{"formula": "a single Re adatom on Fe(100)", "xc": "transition-state theory on RPBE", "remark": "the same calculation in r2SCAN+rVV10 missed its lab check on barriers; the prefactor is assumed, and may be tenfold off", "rate per path of exchange with a surface atom (25 °C) [s⁻¹]": 6.6e+06, "rate per path of exchange with a surface atom (100 °C) [s⁻¹]": 8e+07, "rate per path of exchange with a surface atom (250 °C) [s⁻¹]": 1.4e+09, "rate per path of exchange with a surface atom (400 °C) [s⁻¹]": 6.7e+09}
{"formula": "Hf adatom on Mo(100)", "xc": "transition-state theory on RPBE with PBEsol's prefactor", "remark": "the same calculation in r2SCAN+rVV10 missed its lab check on barriers; probably depends on the cell's size; the prefactor is assumed, and may be tenfold off", "rate per path of exchange with a surface atom (25 °C) [s⁻¹]": 1.9e-13, "rate per path of exchange with a surface atom (100 °C) [s⁻¹]": 2.1e-08, "rate per path of exchange with a surface atom (250 °C) [s⁻¹]": 0.012, "rate per path of exchange with a surface atom (400 °C) [s⁻¹]": 18}
{"formula": "Au adatom on Rh(110)", "xc": "transition-state theory on PBEsol", "remark": "the same calculation in r2SCAN+rVV10 missed its lab check on barriers; the prefactor is assumed, and may be tenfold off", "rate per path of exchange with a surface atom (25 °C) [s⁻¹]": 1.1e-06, "rate per path of exchange with a surface atom (100 °C) [s⁻¹]": 0.0049, "rate per path of exchange with a surface atom (250 °C) [s⁻¹]": 73, "rate per path of exchange with a surface atom (400 °C) [s⁻¹]": 15000}
{"formula": "Re adatom on Pt(111)", "xc": "transition-state theory on RPBE with r2SCAN+rVV10's prefactor", "remark": "the same calculation in r2SCAN+rVV10 missed its lab check on barriers; the prefactor is assumed, and may be tenfold off", "rate per path of exchange with a surface atom (25 °C) [s⁻¹]": 7.9, "rate per path of exchange with a surface atom (100 °C) [s⁻¹]": 1900, "rate per path of exchange with a surface atom (250 °C) [s⁻¹]": 970000, "rate per path of exchange with a surface atom (400 °C) [s⁻¹]": 3.1e+07}
{"formula": "Rh adatom on Au(100)", "xc": "transition-state theory on PBEsol with r2SCAN+rVV10's prefactor", "remark": "the same calculation in r2SCAN+rVV10 missed its lab check on barriers; the adatom is metastable, as it's lower once it enters or rearranges the surface; functionals disagree on its spin; the prefactor is assumed, and may be tenfold off", "rate per path of exchange with a surface atom (25 °C) [s⁻¹]": 2.4e+07, "rate per path of exchange with a surface atom (100 °C) [s⁻¹]": 2.6e+08, "rate per path of exchange with a surface atom (250 °C) [s⁻¹]": 4e+09, "rate per path of exchange with a surface atom (400 °C) [s⁻¹]": 1.8e+10}
{"formula": "a single Al adatom on Al(111) with Au in a quarter of its top layer", "xc": "transition-state theory on PBEsol with r2SCAN+rVV10's prefactor", "remark": "not checked against measurements; the added element's arrangement is assumed; the prefactor is assumed, and may be tenfold off", "rate per path of exchange with a surface atom (25 °C) [s⁻¹]": 150000, "rate per path of exchange with a surface atom (100 °C) [s⁻¹]": 4.9e+06, "rate per path of exchange with a surface atom (250 °C) [s⁻¹]": 2.6e+08, "rate per path of exchange with a surface atom (400 °C) [s⁻¹]": 2.3e+09}
{"formula": "Bi adatom on Pd(100)", "xc": "transition-state theory on r2SCAN+rVV10 with PBEsol's prefactor", "remark": "this method missed its lab check on barriers; the slab's magnetism may be an artefact; the prefactor is assumed, and may be tenfold off", "rate per path of exchange with a surface atom (25 °C) [s⁻¹]": 1.8e-08, "rate per path of exchange with a surface atom (100 °C) [s⁻¹]": 0.00019, "rate per path of exchange with a surface atom (250 °C) [s⁻¹]": 7.6, "rate per path of exchange with a surface atom (400 °C) [s⁻¹]": 2700}
{"formula": "Re adatom on Ir(100)", "xc": "transition-state theory on PBEsol with r2SCAN+rVV10's prefactor", "remark": "the same calculation in r2SCAN+rVV10 missed its lab check on barriers; the prefactor is assumed, and may be tenfold off", "rate per path of exchange with a surface atom (25 °C) [s⁻¹]": 0.0095, "rate per path of exchange with a surface atom (100 °C) [s⁻¹]": 7.7, "rate per path of exchange with a surface atom (250 °C) [s⁻¹]": 16000, "rate per path of exchange with a surface atom (400 °C) [s⁻¹]": 1.1e+06}